Calculated properties

r2SCAN meta-GGA run on AcNiZn (space group Pnma) finished: bulk modulus = 57 GPa
r2SCAN meta-GGA run on VNiPt2 (space group P4/mmm) finished: bulk modulus = 230 GPa
r2SCAN+rVV10 run on CdSb2O6 (space group Pnma) finished: bulk modulus = 164 GPa
r2SCAN meta-GGA run on Ba3Ni17Ga10 (space group P-3m1) finished: bulk modulus = 107 GPa
r2SCAN+rVV10 run on In4SnBi2Te (space group Cm) finished: bulk modulus = 42 GPa
r2SCAN+rVV10 run on MgCd2BeTe4 (space group I-4) finished: bulk modulus = 45 GPa
r2SCAN meta-GGA run on SrAl2O4 (space group Pnma) finished: bulk modulus = 184 GPa
r2SCAN meta-GGA run on Tl2Co5O10 (space group P-1) finished: bulk modulus = 77 GPa
r2SCAN meta-GGA run on AcPt2As2 (space group Pnma) finished: bulk modulus = 107 GPa
r2SCAN+rVV10 run on Nb2Bi2O (space group I4/mmm) finished: bulk modulus = 61 GPa
r2SCAN meta-GGA run on Ba4Cu3Te3 (space group P-3m1) finished: bulk modulus = 36 GPa
r2SCAN+rVV10 run on PdPt2Sn3S3 (space group Pca21) finished: bulk modulus = 125 GPa
r2SCAN+rVV10 run on NaLiLa6Co4Zn2B4 (space group P4mm) finished: bulk modulus = 41 GPa
r2SCAN meta-GGA run on Ni17Al12Si20 (space group I-43m) finished: bulk modulus = 163 GPa
r2SCAN meta-GGA run on Ni6In4SnBi3 (space group R3m) finished: bulk modulus = 50 GPa
DFT (PBEsol) run on anti-CdI2-type Ti2O (space group P-3m1) finished: bulk modulus = 198 GPa